Simulation summary

Calculations on the reaction Ta-O-H* + SiH3(NiPr2) → Ta-O-SiH3* + HNiPr2 (next cycle's ligand exchange; following O-H* + TaCl5 → O-TaCl4* + HCl and then O-TaCl4* + H2O → O-TaCl3(OH)* + HCl and then O-TaCl3(OH)* + H2O → O-TaCl2(OH)2* + HCl and then O-TaCl2(OH)2* + H2O → O-TaCl(OH)3* + HCl and then O-TaCl(OH)3* + H2O → O-Ta(OH)4* + HCl; the grafted Ta is bonded to one O and one OH of the surface) on α-cristobalite SiO2(101) with a single-silanol density of 4.9 nm⁻² (A_cell = 1.63 nm²) with r2SCAN+rVV10 yield a zero-point correction to the adsorption energy before reaction of 0.00 eV and a zero-point correction to the reaction energy (from the separated reactants to the separated products) of 0.05 eV.
With r2SCAN+rVV10, we obtain for the etch step (*N)SiF3 + CF4(g) → *N(CF3) + SiF4(g) (CF4 breaking the last Si-N back bond; once the site has reacted with 2 HF; the site also has a dative bond) on Si3N4(0001) (β phase) covered by NH2 at 6.0 per nm² and NH at 6.0 per nm² (1.50 nm² slab cell) (remark: the reference surface relaxed to a lower form) a zero-point correction to the adsorption energy before reaction of 0.02 eV and a zero-point correction to the reaction energy (from the separated reactants to the separated products) of -0.02 eV.
With r2SCAN+rVV10, we obtain for the etch step (*Si)2SiI2 + HI(g) → (*Si)SiI3 + *SiH (HI breaking the Si-Si back bond; once the site has reacted with 1 HI) on Si(111) surface with each topmost Si atom bonded to one H atom (A_cell = 1.15 nm²) a zero-point correction to the adsorption energy before reaction of 0.02 eV.
With r2SCAN+rVV10, we obtain for the reaction O-H* + In(EtCp) → O-In* + EtCpH (first ligand exchange) on OH-covered bixbyite In2O3(111), bridging OH site density 3.4 per nm² (in-plane supercell area 1.78 nm²) (remark: a bond of the adsorbed molecule has already changed) a zero-point correction to the adsorption energy before reaction of -0.01 eV.